DFT results

When an O atom (bonded to 3 In and 1 Ga; 2.98 Å from the defect) at an O vacancy holding one H (charge +1; as H on metal; the missing O was bonded to 1 In, 1 Ga and 1 Zn; nearest metals In at 1.9 Å, Ga at 2.3 Å, Zn at 2.4 Å, In at 2.8 Å and In at 3.4 Å) in InGaZnO4 with an amorphous structure is calculated with r2SCAN (remark: such values missed their lab check; a learned potential made the glass; the sign means little, as η is near 1), the NQCC C_Q for ¹⁷O is 3.60 MHz and the quadrupolar asymmetry is 0.97.
When the etch step (*O)SiCl3 + HCl(g) + H2O(g) → *OH + H2O(g) + SiCl4(g) (HCl breaking the last Si-O back bond, with H2O as the proton's relay; once the site has reacted with 1 HCl) on α-quartz SiO2(0001) with 9.7 geminal silanols per nm² (1.44 nm² cell) is calculated with transition-state theory on HSE06-D3(BJ)//r2SCAN+rVV10 with a CCSD(T) cluster correction (remark: r2SCAN+rVV10 missed its lab check on barriers; a lower adsorbed state, with the proton already passed, may exist), the log10 of the forward rate constant (s⁻¹) at 25 °C, starting from the adsorbed reactant is -8.5, the log10 of the forward rate constant (s⁻¹) at 250 °C, starting from the adsorbed reactant is 0.6 and the log10 of the forward rate constant (s⁻¹) at 600 °C, starting from the adsorbed reactant is 5.4.